{"formula": "methylated amorphous SiO2 (a model of SiOCH), with 2.8 Si-CH3 and 1.4 OH per nm²", "case": "acetic acid adsorbed, 1.45 nm² cell, gas at 10 Pa", "xc": "transition-state theory on ωB97M-V//r²SCAN+rVV10", "remark": "not checked against measurements; a lower, reacted state exists; one patch of a glass that a learned potential made; the slab may have a lower form", "base-10 logarithm of the equilibrium fractional coverage of the intact adsorbate at 250 °C, without reactions": -5.5}